DFT results

- zinc-blende Si₀.₅Ge₀.₅, (001)-plane biaxial strain: +1.6%: PET-MAD-S 1.6 (machine-learned potential) E_strained − E_unstrained 4.477 meV atom⁻¹, average in-plane stress (tensile positive) 2.010 GPa
- ordered AlP₀.₅Sb₀.₅ in P4̄m2, uniaxial strain ε = -1.2% along [100]: GGA-PBE E_strained − E_unstrained 1.184 meV atom⁻¹, uniaxial stress σ (positive in tension) -1.203 GPa